Simulation summary

[DFT (PBEsol)] TaAgCs₂Se₄ [Fddd, no. 70], +2% uniaxial deformation along [010]: a-axis lattice constant = 6.015 Å, b-axis lattice constant = 14.74 Å, c-axis lattice parameter = 24.89 Å, mass density = 5.239 g/cm³, ⟨dNN⟩ = 2.745 Å, minimum first-shell distance around Ag = 2.614 Å